Computed values

compound  space group  system  theory  remark  result
rutile germanium dioxide  -  substitutional Rh on the Ge site, charge +1, spin 1, about D2h symmetry, nucleus: O with 3 Ge at 1.88 to 1.91 Å, 3.45 Å from the atom with the most spin, mean of 4 alike  HSE  -  isotropic ¹⁷O hyperfine constant A<sub>iso</sub> -1.72 MHz; ¹⁷O anisotropic HFCC A<sub>aniso</sub> (A∥ = A<sub>iso</sub> + 2A_aniso) -0.58 MHz; nuclear quadrupole coupling constant of ¹⁷O 8.05 MHz; quadrupole asymmetry parameter 0.08; net unpaired spin inside the atomic Voronoi polyhedron 0.007 electrons; p-orbital spin population in the atom's PAW sphere 0.006 electrons
wurtzite AlN  P63mc  Ga on Al's site next to interstitial N, in its lowest form at each charge  r²SCAN  one charge would lose its carrier to a band; not checked against measurements  trap level E<sub>t</sub> − E<sub>v</sub> (2+/3+) -0.35 eV; pressure coefficient of ε(+3/+2) − E<sub>V</sub> -13 meV/GPa; shift per unit pressure of the (+3/+2) trap depth measured from the conduction band edge, E<sub>C</sub> − E<sub>T</sub> 56 meV/GPa
reaction of F⁻ with the SiGe oxide cluster model Ge(OH)<sub>3</sub>-OSiH<sub>3</sub> that breaks the Ge–O bond in aqueous solution  -  etchant 1 mol dm⁻³, 1 additional explicit solvent water, associative mechanism  DLPNO-CCSD(T)/CBS//B3LYP-D4 plus ωB97M-V/SMD solvation  this method missed its lab check; the change with temperature is unreliable; with so few waters the barrier may be far off  log₁₀(k<sub>TST</sub>/s⁻¹) per bond (80 °C, [etchant] = 1 M) 4.9
reaction Ni(iPr-dad)2* → Ni(iPr-dad)* + iPr-dad* on Ni/Si-terminated NiSi(111) precovered with 0.6 iPr-dad per nm²  -  1.54 nm² cell, iPr-dad: 1,4-diisopropyl-1,4-diazabutadiene  r2SCAN+rVV10//rev-vdW-DF2  the same calculation in rev-vdW-DF2 missed its lab check on clean surfaces' barriers; the layer rearranges into a higher form than its reference, and a lower one may exist; the clean surface's value is doubtful; DFT didn't follow the whole path; it binds differently on the clean surface  difference in gas-referenced transition-state energy between the covered and clean surfaces (covered − clean) 0.99 eV
H<sub>3</sub>O⁺-mediated Si–O bond hydrolysis in Si(OSiH<sub>3</sub>)F<sub>2</sub>–OSiH<sub>3</sub> (SiO<sub>2</sub> cluster model) in aqueous solution  -  extra explicit waters: 4, etchant: 1 M, mechanism: associative  ωB97M-V/C-PCM//B3LYP-D4  this method missed its lab check; probably too high, as the hydronium must stay beside the bond  ΔG of the product complex vs. separated reactants (25 °C) 52.9 kJ mol⁻¹
cleavage of the Ge–Ge bond in GeH<sub>2</sub>(GeH<sub>3</sub>)-GeH<sub>3</sub> (Ge cluster model) by HF in aqueous solution  -  microsolvated with 1 extra H2O, 1 mol·L⁻¹ etchant, adduct-free direct route  PBE0-D3(BJ)/SMD//B3LYP-D4  this method missed its lab check; the change with temperature is unreliable; ωB97M-V's barriers for Ge and SiGe are far above those from measured etch rates  log₁₀(k<sub>TST</sub>/s⁻¹) per bond (80 °C, [etchant] = 1 M) -17.7
zinc oxide  -  substitutional Mn on the Zn site, charge q = 0, 2S = 5, direction-averaged  PBEsol (partly with r2SCAN force constants) + T-matrix and Boltzmann transport  the same calculation in r2SCAN missed its lab check; leaves out scattering by the defect's spin or reorientation  critical defect density n<sub>c</sub> for a 10% loss of lattice thermal conductivity (LTC) at 300 K 1.1e+20 per cm³
non-passivated (11-20) surface of 4H-SiC  -  surface Si atom (bonded to 3 C, and to Cl of the adsorbate; 0.1 Å below the adsorbate-free surface's top heavy atom; Si-C 1.78 to 1.87 Å, Si-adsorbate Cl 2.21 Å) beside intact adsorbed HfCl4, adsorbate coverage of 0.93 per nm²  PBEsol ΔSCF on r2SCAN+rVV10 geometries  its lab check passed, but had no case like this  BE(Si 2p3/2) relative to E<sub>vac</sub> of the surface prior to adsorption (single-line experimental calibration) 106.23 eV; Si 2p3/2 CLS relative to the substrate component 0.66 eV
pristine (111) facet of Au  -  ordered monolayer of the thiol C11H24OS (R-SH → RS* + ½ H2, R = 11-hydroxyundecyl), grafting density 5.49 molecules/nm², 2 per simulation cell  rev-vdW-DF2  without the metal adatoms that real thiolates bind; without the herringbone reconstruction  number of gauche defects in the chains 0 per cell; average number of bonds anchoring the adsorbate to the surface 2 per molecule; average S(molecule)–Au(surface) bond distance 2.50 angstrom
low-density amorphous structure of InGaZnO<sub>4</sub> at 5.24 grams per cubic centimetre  -  Ga atom (bonded to 5 O; 3.85 Å from the defect) at an O vacancy with one H 2.6 Å away (charge -1; as H on metal; the missing O was bonded to 2 In and 2 Zn; the metals nearest to the vacant site are In at 1.6 Å, In at 2.0 Å, Zn at 2.2 Å, Zn at 2.3 Å and Ga at 3.4 Å)  r²SCAN  not checked against measurements; a learned potential made the glass; metals trap two of the electrons, and in HSE06 such forms are almost never as stable as charge +1; without the cell's charged background, about 0.2 eV higher per unit of positive charge; with the core hole its sign may differ  initial-state Ga 1s core-level shift (CLS) from the mean Ga binding energy in the defect-free film -0.22 eV; initial-state contribution to the Ga 1s binding energy shift, referenced to the same atom with no defect present -0.11 eV
monoclinic zirconia  -  complex formed by substitutional N on the O site and substitutional Nb on the Zr site, charge +1, spin 1/2, on the O site with 3 Zr at a mean 2.09 Å, about C1 symmetry, nucleus: Nb with 6 O at 1.91 to 2.23 Å and 1 N at 2.02 Å, part of the defect, 2.02 Å from the atom with the most spin  r2SCAN on HSE06 geometries  this charge is never the stable one  net unpaired spin inside the atomic Voronoi polyhedron -0.025 electrons
amorphous Ga-Zn-O with Ga:Zn = 1:2  -  O atom (bonded to 4 Zn; 2.69 Å from the defect) at interstitial H (charge -1; as a hydroxyl; nearest metals Zn at 2.4 Å, Zn at 2.5 Å, Zn at 2.6 Å, Zn at 2.6 Å and Ga at 3.2 Å)  r²SCAN  not checked against measurements; a learned potential made the glass; metals trap two of the electrons, and in HSE06 such forms are almost never as stable as charge +1; includes a lasting rearrangement of the glass; without the cell's charged background, about 0.2 eV higher per unit of positive charge; with the core hole its sign may differ  initial-state O 1s core-level shift (CLS) from the mean O binding energy in the defect-free film 0.23 eV; initial-state contribution to the O 1s binding energy shift, referenced to the same atom with no defect present -0.21 eV
Si-terminated PtSi(011) with subsurface interstitial O  -  axis order b < a < c, 1.3 nm⁻² of O, most stable site (depth 2.37–4.73 Å)  r2SCAN+rVV10 on rescaled rev-vdW-DF2 geometries  the same calculation in rev-vdW-DF2 missed its lab check on pure metals  E<sub>abs</sub>(O) relative to gas-phase H<sub>2</sub>O minus H<sub>2</sub> (negative = energetically favorable) 1.74 eV
amorphous Ga-Zn-O with Ga:Zn = 2:1  -  Ga atom (bonded to 4 O; 3.65 Å from the defect) at an O vacancy holding two H (charge 0; as two H on metals; the missing O was bonded to 2 Ga and 2 Zn; nearest metals Ga at 2.2 Å, Ga at 2.4 Å, Zn at 2.5 Å, Zn at 2.6 Å and Ga at 3.6 Å)  r²SCAN  such values missed their lab check; a learned potential made the glass  C_Q(⁷¹Ga) -14.9 MHz; η (EFG) 0.52
Al<sub>2</sub>O<sub>3</sub>/In<sub>0.5</sub>Ga<sub>0.5</sub>As(110)  -  As atom (bonded to 2 Ga at 2.52 to 2.56 Å, 1 As at 2.57 Å and 1 In at 2.78 Å; 1.8 Å from the defect's centre; 1.4 Å into the In0.5Ga0.5As from the interface) at an As dangling bond (backed by two Ga and one In) with added F (charge 0; 0.3 Å into the amorphous Al2O3 from the interface) in a stack  HSE06 ΔSCF  atoms' shifts narrowly missed their lab check; one small model of the interface; the alloy is an ordered stand-in; the passivant doesn't stay bonded at the defect; the defect has rebonded away from its first site  As 3d XPS chemical shift relative to the average binding energy inside defect-free In<sub>0.5</sub>Ga<sub>0.5</sub>As 0.43 eV
gas-phase reaction Al(OAc)3 → Al(OAc)2 + OAc  -  -  a collision-limit estimate on ωB97M-V//PBE0-D3(BJ)  not checked against measurements  upper bound on log10(k∞/s⁻¹) at 200 °C -45.7; upper bound on log10(k∞/s⁻¹) at 300 °C -34.1; upper bound on log10(k∞/s⁻¹) at 400 °C -25.9